First-principles data

Formula & Symmetry & Theory & Result \\
\hline
NbPtLaO$_6$ & Pna2$_1$, No. 33 & r2SCAN & enthalpy of formation -2.44 eV per atom \\
Hf$_2$O$_6$Te & P2$_1$/c, No. 14 & r2SCAN+rVV10 & magnetization M 0.00 Bohr magnetons per atom \\
Ca$_2$Bi$_2$P$_3$O$_{12}$Cl & P1, No. 1 & r2SCAN+rVV10 & rigidity modulus 32 GPa; modulus of elasticity 79 GPa \\
Sc$_6$Ge & P$\bar{1}$, No. 2 & the learned potential PET-MAD, at its own relaxed structure and not DFT's & V$_0$ (MLIP-relaxed structure) 23.17 Å³ per atom; formation energy from a machine learning potential at its own optimized geometries -0.288 eV per atom; ML-potential decomposition energy (negative if stable, all structures relaxed with the same potential) 71 meV/atom \\